DFT results

Compound  Space group  Case  Theory  Result
RhNiGe4  C2/m  -  r²SCAN  calculated electronic band gap 0.00 eV
Sc8P3S4  C2/m  -  r2SCAN+rVV10  electronic DOS in a window of about ±0.4 eV centered on the Fermi energy 0.397 states/eV per atom
WMo2Al  Fm-3m  neutral Al vacancy (VAl), 32-atom cell  LDA  electronic DOS in a window of about ±0.4 eV centered on the Fermi energy 0.856 states/eV per atom
HgZn3SeTe3  P3m1  I replacing Te (ITe) (next to 1 Hg and 3 Zn), 1 in 12  r2SCAN+rVV10  substitutional energy 0.89 eV
MgZnO2  P4/nmm  (100) face, 9.0 Å film  mBEEF  conduction band minimum below the vacuum level 3.62 eV
W2MoGe2Si4  I4mm  neutral Mo vacancy (VMo), 36-atom cell  BEEF-vdW  electronic DOS in a window of about ±0.4 eV centered on the Fermi energy 0.207 states/eV per atom
ScInAl  -  (11-20) surface slab, about 14 Å thick, with Mg for the outermost Al  HSE06  calculated electronic band gap 0.00 eV
SnSi5C3Ge3  Pmm2  neutral C vacancy (VC) (site 3 of 3), 48-atom cell  PBEsol  electronic DOS in a window of about ±0.4 eV centered on the Fermi energy 0.190 states/eV per atom
In2PSb  Ima2  (100) face, 10.9 Å film  HSE06  E_vac − E_VBM 5.11 eV
YZnGa2  P4/mmm  neutral Zn vacancy (VZn), 32-atom cell  v2-sregTM  electronic DOS in a window of about ±0.4 eV centered on the Fermi energy 0.389 states/eV per atom
VCuAl  -  (001) surface slab, about 8 Å thick, with Au for the outermost Cu  LDA  electronic DOS in a window of about ±0.2 eV centered on the Fermi energy 0.718 states/eV per atom
modified-fluorite RuO2  -  S replacing O (SO), 1 in 32  r²SCAN  substitutional energy 2.57 eV